Task: estimate the PET-OMAD-S (machine-learned potential) result for PbZrS3 (Pnma) (-3.6% biaxial strain in the (010) plane).
Answer: elastic strain energy 13.96 meV/atom and average in-plane normal stress (+ tensile, − compressive) -2.948 GPa

Task: estimate the PBE+D4 result for AlN (Fm-3m) (-1.6% biaxial strain in the (111) plane).
Answer: elastic strain energy 9.944 meV/atom and average in-plane normal stress (+ tensile, − compressive) -12.60 GPa

Task: estimate the MACE-MPA-0 (machine-learned potential) result for monoclinic Ti₈Si₅Ge₃ (Pm) (+1% (001) biaxial strain).
Answer: elastic strain energy 0.723 meV/atom and average in-plane normal stress (+ tensile, − compressive) 0.762 GPa

Task: estimate the GFN1-xTB (tight binding) result for Sn3Ge3Si4 (Imm2) (+2.4% biaxial strain in the (100) plane).
Answer: elastic strain energy 10.63 meV/atom and average in-plane normal stress (+ tensile, − compressive) 2.615 GPa

Q: What does GFN1-xTB (tight binding) give for orthorhombic GaAlP₂ (Pmn2₁) (+3% (001) biaxial strain)?
A: The elastic strain energy is 11.94 meV/atom and the average in-plane normal stress (+ tensile, − compressive) is 2.821 GPa.

Task: estimate the PET-OMat-S (machine-learned potential) result for MgCo6Ge3Si3 (P-6m2) (-1.2% biaxial strain in the (0001) plane).
Answer: elastic strain energy 3.799 meV/atom and average in-plane normal stress (+ tensile, − compressive) -4.190 GPa

Q: What does MACE-MPA-0 (machine-learned potential) give for Mo6PtAl (Pm-3) (+1.5% uniaxial strain along [111])?
A: The elastic strain energy is 2.064 meV/atom and the tension-positive uniaxial stress is 2.824 GPa.

Task: estimate the MACE-MPA-0 (machine-learned potential) result for trigonal Sc₂InN₃ (P3̄m1) (applied [0001]–[11̄00] shear of +3.6%).
Answer: elastic strain energy 5.053 meV/atom and τ_shear 3.762 GPa

Task: estimate the MACE-MPA-0 (machine-learned potential) result for 24R-carborundum (R3m) (+1% (0001) biaxial strain).
Answer: elastic strain energy 3.724 meV/atom and average in-plane normal stress (+ tensile, − compressive) 5.571 GPa

Q: What does r2SCAN give for orthorhombic TiPtSi (Pnma) (+2.4% (100) biaxial strain)?
A: The elastic strain energy is 17.95 meV/atom and the average in-plane normal stress (+ tensile, − compressive) is 8.043 GPa.

Q: What does PET-MAD-S 1.6 (machine-learned potential) give for SiGe (R3m) (+1.6% biaxial strain in the (0001) plane)?
A: The elastic strain energy is 5.867 meV/atom and the average in-plane normal stress (+ tensile, − compressive) is 2.684 GPa.

Task: estimate the PBEsol result for beta-Ge3N4 (P63/m) (+1.5% uniaxial strain along [1-100]).
Answer: elastic strain energy 1.765 meV/atom and tension-positive uniaxial stress 3.232 GPa

Q: What does r2SCAN give for RuFeTe2Se2 (P2/m) (+1% biaxial strain in the (100) plane) (remark: doubtful)?
A: The elastic strain energy is 2.763 meV/atom and the average in-plane normal stress (+ tensile, − compressive) is 2.274 GPa.

Q: What does PBEsol give for monoclinic Pt₂Co₂GeSi₃ (Pm) (-2.4% (001) biaxial strain) (remark: doubtful)?
A: The elastic strain energy is 17.42 meV/atom.

Q: What does Stillinger-Weber (force field) give for Cd2HgS2Se (P3m1) (+0.8% biaxial strain in the (0001) plane)?
A: The elastic strain energy is 1.288 meV/atom and the average in-plane normal stress (+ tensile, − compressive) is 0.971 GPa.

Task: estimate the PBE result for In2Ga2AlAs5 (R3m) (+1% uniaxial strain along [1-100]).
Answer: elastic strain energy 0.632 meV/atom and tension-positive uniaxial stress 0.824 GPa

Task: estimate the EAM (force field) result for hcp elemental ruthenium (P6₃/mmc) (under biaxial strain of +3% in the (101̄0) plane, other dimensions fixed).
Answer: elastic strain energy 28.35 meV/atom and average in-plane normal stress (+ tensile, − compressive) 14.83 GPa

Task: estimate the PET-OMAD-S (machine-learned potential) result for orthorhombic platinum monosilicide (Pnma) (under biaxial strain of +2% in the (001) plane, other dimensions fixed).
Answer: elastic strain energy 14.34 meV/atom and average in-plane normal stress (+ tensile, − compressive) 7.326 GPa

Q: What does r2SCAN give for Cd2STe (P3m1) (+2% biaxial strain in the (0001) plane)?
A: The elastic strain energy is 5.797 meV/atom and the average in-plane normal stress (+ tensile, − compressive) is 1.507 GPa.

Task: estimate the MACE-MPA-0 (machine-learned potential) result for IrCoCu2Al4 (Cmm2) (+0.75% uniaxial strain along [010]).
Answer: elastic strain energy 0.577 meV/atom and tension-positive uniaxial stress 1.904 GPa

Q: What does PET-MAD-S 1.6 (machine-learned potential) give for orthorhombic Ta₂O₅ (tantalum(V) oxide) (Cmmm) (under biaxial strain of +2.25% in the (001) plane, other dimensions fixed)?
A: The elastic strain energy is 22.32 meV/atom and the average in-plane normal stress (+ tensile, − compressive) is 10.99 GPa.

Task: estimate the PET-OMAD-S+D3(BJ) (machine-learned potential) result for ZrRuN2 (R-3m) (-1% biaxial strain in the (0001) plane).
Answer: elastic strain energy 3.924 meV/atom and average in-plane normal stress (+ tensile, − compressive) -6.211 GPa

Task: estimate the PET-MAD-S 1.6 (machine-learned potential) result for orthorhombic Hf₂Ni₃Si₄ (Cmce) (under biaxial strain of +3% in the (001) plane, other dimensions fixed).
Answer: elastic strain energy 26.69 meV/atom and average in-plane normal stress (+ tensile, − compressive) 9.944 GPa

Q: What does r²SCAN+D3(BJ)-ATM give for hexagonal WS₂ (tungsten(IV) sulfide) (P6₃/mmc) (+2% (0001) biaxial strain)?
A: The elastic strain energy is 13.50 meV/atom and the average in-plane normal stress (+ tensile, − compressive) is 5.760 GPa.